DFT results

- fluorine substituting for oxygen in amorphous indium gallium zinc oxide (In:Ga:Zn = 1:3:2), at an O site originally bonded to Ga at 1.87 Å, Ga at 1.87 Å, Ga at 1.88 Å, Fermi level at the conduction band minimum, against ½F2 and ½O2: HSE06 (relaxed in HSE06) (remark: a learned potential made the glass; not checked against measurements; one site in one model) E^f (q = +1) 0.24 eV